* Ba7In3O2 (Cmmm, No. 65), (010) slab: r²SCAN surface energy 0.43 J m-2
* RuSi2 (Cmce, No. 64), (110) slab: r2SCAN+rVV10 surface energy 1.86 J m-2
* Ta5W (C2/m, No. 12), (201) slab: r2SCAN+rVV10 surface energy 3.17 J m-2
* K2TeBr2Cl4 (I4/m, No. 87), (123) slab: r2SCAN+rVV10 surface energy 0.19 J m-2
* NpSe3 (P2_1/m, No. 11), (001) slab: r2SCAN+rVV10 surface energy 0.15 J m-2
* Ca2Pd6Sb (C2/m, No. 12), (201) slab: r²SCAN surface energy 1.09 J m-2
* AgCdGaTe3 (C2221), (011) surface: r2SCAN+rVV10 surface energy 0.39 J m-2
* Hf5ZrN4 (C2/m), (401) surface: r²SCAN surface energy 2.20 J m-2